First-principles data

formula; case; functional; Au–N nearest-neighbour bond length for charge +1 [Å]
InN; Au at an interstitial site; r2SCAN; 2.02